Calculated properties

Q: What does rVV10 give for PbB2S2OF2 [Cm, #8] (remark: doubtful: the cell and its end members may not have kept one structure)?
A: The E_mix (ref. PbB2O3F2 and PbB2S3F2, both P31m) is 52.34 meV per atom.